At the SG4 level, RuW3O8 (space group Immm) (remark: doubtful: the cell and its end members may not have kept one structure) shows an energy of mixing from RuO2 and WO2 in the P42/mnm structure of -56.28 meV/atom.